At the r2SCAN level, YCO (C2/m) shows a harmonic average of the effective mass of holes over crystal directions of 2.126 m_0.

At the PBEsol level, CoH₆NaPb (Cm) (remark: doubtful) shows a harmonic average of the effective mass of holes over crystal directions of 1.480 m_0.

At the r2SCAN level, FLa₂NTe (C2/m) (remark: doubtful) shows a harmonic average of the effective mass of holes over crystal directions of 0.674 m_0.

According to rVV10, C₁₈H₁₂N₄ (P-1) (P = 1 GPa) (remark: doubtful) has a harmonic average of the effective mass of holes over crystal directions of 0.611 m_0.

At the SG4 level, CaLaPTe (R3m) shows a harmonic average of the effective mass of holes over crystal directions of 0.349 m_0, a VRH shear modulus G of 32.76 GPa, an E_Hill of 82.01 GPa, an elastic stiffness constant C11 of 99.96 GPa and an elastic stiffness constant C12 of 30.36 GPa.

At the LDA level, α-PbO2-type GeO₂ (remark: doubtful) shows a harmonic average of the effective mass of holes over crystal directions of 0.846 m_0.

At the r2SCAN level, Li₂SeTa₂Te₃ (P3m1) (P = 2 GPa) shows a harmonic average of the effective mass of holes over crystal directions of 0.709 m_0.

At the AM05 level, monoclinic AlNbO4 (C2/m) (+1.5% uniaxial strain along [010]) (remark: doubtful) shows a harmonic average of the effective mass of holes over crystal directions of 3.140 m_0.

According to r2SCAN+D3(BJ), C₃H₁₂InN (R3m) (P = 3 GPa) (remark: doubtful) has a harmonic average of the effective mass of holes over crystal directions of 1.232 m_0.

According to TASK, AlNOZn (Pmc2₁) has a harmonic average of the effective mass of holes over crystal directions of 0.996 m_0.

According to HSE06+D3, SeTe₂ (P6₃mc) (uniaxial strain ε = +3% along [0001]) (remark: doubtful) has a harmonic average of the effective mass of holes over crystal directions of 0.463 m_0.

According to rev-vdW-DF2, 3R-MoSe₂ (uniaxial strain ε = +2% along [0001]) has a harmonic average of the effective mass of holes over crystal directions of 1.055 m_0, a total energy per atom referenced to zero strain of 0.777 meV atom⁻¹ and a longitudinal stress in uniaxial tension (+) or compression (−) of 0.720 GPa. In experiments on MoSe2 (phase not stated), the hole mass is 0.75 m_e (monolayer, spin-resolved, heavier of two spin-split valence bands).